Simulation summary

TiO2 (titanium oxide) in P3_121, (0001) in-plane biaxial strain of +3.6% by GFN1-xTB (tight binding) -> energy relative to the unstrained cell 8.032 meV/atom, mean in-plane stress, positive in tension 2.094 GPa
MnFe2Ni2 in I4mm by MEAM (force field) -> volume 11.6 Å³/atom